DFT results

Task: estimate the DFT-PBEsol result for K2FeNiCl6 in C2.
Answer: mean distance from Ni to its 4 nearest neighbours 2.226 Å